crystal & space group & case & theory & density of states within about 0.4 eV of the Fermi level [states/eV per atom] \\
\hline
Ca₂Pt₄ZnSn₃ & #21 & cadmium on the tin site (4-fold site), sublattice concentration 1/9 & GGA-PBEsol & 0.469 \\
fcc Zr & - & neutral interstitial boron, periodic cell with 27 atoms & HISS & 1.032 \\